Computed values

RbK5P2 (P3m1) by PET-OMAD-S (machine-learned potential) (remark: without LO-TO splitting) => highest optical phonon frequency at Γ 164 cm-1
CSScY (P6₃mc, No. 186) by PET-OMat-S (machine-learned potential) (remark: without LO-TO splitting) => highest optical phonon frequency at Γ 567 cm-1
CN₂NbTi₂ (I4mm, No. 107) by PET-OMat-S (machine-learned potential) (remark: without LO-TO splitting) => highest optical phonon frequency at Γ 669 cm-1
Br₄Cl₂HfIn₂ (C2/m, No. 12) by MACE-MPA-0 (machine-learned potential) (remark: without LO-TO splitting) => highest optical phonon frequency at Γ 283 cm-1
LaZnSi (I-4m2) by PBEsol (remark: without LO-TO splitting) => highest optical phonon frequency at Γ 400 cm-1
potassium silver vanadium oxide KAg₂VO₄ (I-42m, No. 121) by PBEsol (remark: without LO-TO splitting) => highest optical phonon frequency at Γ 763 cm-1
MgScNi intermetallic (P-62m, No. 189) by optPBE-vdW (remark: without LO-TO splitting) => highest optical phonon frequency at Γ 315 cm-1
wolframite-type MgMoO4 (P2/c) by PET-MAD-S 1.6 (machine-learned potential) (remark: without LO-TO splitting) => highest optical phonon frequency at Γ 873 cm-1
titanium tungsten boride Ti₂WB₂ (P4/mbm, No. 127) by PET-OMat-S (machine-learned potential) (remark: without LO-TO splitting) => highest optical phonon frequency at Γ 641 cm-1
zirconium vanadium telluride ZrVTe₄ (P2/m, No. 10) by rVV10 (remark: without LO-TO splitting) => highest optical phonon frequency at Γ 222 cm-1
In₅N₂P₂Sb (I-4m2, No. 119) by PET-OMAD-S (machine-learned potential) (remark: without LO-TO splitting) => highest optical phonon frequency at Γ 426 cm-1
Ag2CdSiS3Te (Cm) by PBEsol (remark: without LO-TO splitting) => highest optical phonon frequency at Γ 491 cm-1